Simulation summary

crystal  system  method  remark  VRH bulk modulus [GPa]  VRH shear modulus [GPa]
Ba- and Nb-codoped o-ZrO2 (Pca2₁), Ba at 3.12% and Nb at 6.25% of the cation sublattice  zero external stress, random alloy modelled by one Zr29Nb2BaO64 SQS  PBEsol  not checked against measurements  190  95
polar orthorhombic (Pca21) ZrO2 with Cd on 3.12% of the cation sites and compensating vacancies on 1.56% of the O sites  stress-free, one quasi-random Zr31CdO63 cell  PBEsol  not checked against measurements  203  96